Simulation summary

amorphous oxide with a metal composition of In:Ga:Zn = 10:1:1, In atom (bonded to 6 O; 3.42 Å from the defect) at an O vacancy holding two H (charge 0; as two H on metals; the missing O was bonded to 4 In; nearest metals In at 2.1 Å, In at 2.2 Å, In at 2.3 Å, In at 2.3 Å and In at 3.4 Å) by r²SCAN (remark: such values missed their lab check, which had only other elements; a learned potential made the glass) -> ¹¹⁵In quadrupolar coupling constant C_Q 122 MHz, asymmetry parameter η of the electric field gradient tensor 0.43
amorphous InGaZnO4, In atom (bonded to 6 O at 2.02 to 2.38 Å), defect-free, quenched sample 6 by LAK on r²SCAN geometries (remark: such values missed their lab check, which had only other elements; a learned potential made the glass) -> ¹¹⁵In quadrupolar coupling constant C_Q -308 MHz
amorphous In-Ga oxide (In:Ga = 3:1), In atom (bonded to 6 O; 2.81 Å from the defect) at an O vacancy holding two H (charge 0; as two H on metals; the missing O was bonded to 1 In and 2 Ga; nearest metals Ga at 1.9 Å, Ga at 2.0 Å, In at 2.3 Å, In at 3.2 Å and Ga at 3.2 Å) by r²SCAN (remark: such values missed their lab check, which had only other elements; a learned potential made the glass) -> ¹¹⁵In quadrupolar coupling constant C_Q -306 MHz, asymmetry parameter η of the electric field gradient tensor 0.02
amorphous oxide with a metal composition of In:Ga:Zn = 2:1:1, In atom (bonded to 6 O at 2.05 to 2.63 Å), defect-free, quenched sample 4 by r²SCAN with semicore states (remark: such values missed their lab check, which had only other elements; a learned potential made the glass) -> ¹¹⁵In quadrupolar coupling constant C_Q -235 MHz
amorphous In-Ga-Zn oxide (In:Ga:Zn = 5:1:3), In atom (neighbours O at 2.10, 2.23, 2.24, 2.30 and 2.35 Å; H at 1.85 Å; nearest metal In at 3.12 Å; 1.85 Å from the defect) at an O vacancy holding one H (charge +1; as H on metal; the missing O was bonded to 3 In and 1 Zn; nearest metals In at 2.0 Å, In at 2.4 Å, In at 2.5 Å, Zn at 2.9 Å and In at 3.4 Å) by LAK on r²SCAN geometries (remark: such values missed their lab check, which had only other elements; a learned potential made the glass; the structure isn't a minimum in HSE06) -> ¹¹⁵In quadrupolar coupling constant C_Q -269 MHz, asymmetry parameter η of the electric field gradient tensor 0.32
amorphous oxide with a metal composition of In:Ga:Zn = 1:3:2, In atom (bonded to 5 O at 2.06 to 2.32 Å), defect-free, quenched sample 1 by LAK on r²SCAN geometries (remark: such values missed their lab check, which had only other elements; a learned potential made the glass) -> ¹¹⁵In quadrupolar coupling constant C_Q 397 MHz
amorphous In2O3, In atom (bonded to 5 O; 3.13 Å from the defect) at an O vacancy (charge 0; the missing O was bonded to 3 In; nearest metals In at 1.9 Å, In at 2.4 Å, In at 3.1 Å, In at 3.7 Å and In at 3.8 Å) by r²SCAN (remark: such values missed their lab check, which had only other elements; a learned potential made the glass; the structure isn't a minimum in HSE06; it may ionize in a larger cell; includes a lasting rearrangement of the glass) -> ¹¹⁵In quadrupolar coupling constant C_Q 328 MHz, asymmetry parameter η of the electric field gradient tensor 0.85
amorphous oxide with a metal composition of In:Ga:Zn = 4:1:1, In atom (bonded to 6 O; 3.77 Å from the defect) (the higher in coupling of 2 such) at an O vacancy (charge +2; the missing O was bonded to 2 In, 1 Ga and 1 Zn; nearest metals Ga at 2.3 Å, In at 2.3 Å, In at 2.5 Å, Zn at 2.7 Å and In at 3.6 Å) by HSE06 on r²SCAN geometries (remark: such values missed their lab check, which had only other elements; a learned potential made the glass; includes a lasting rearrangement of the glass) -> ¹¹⁵In quadrupolar coupling constant C_Q 295 MHz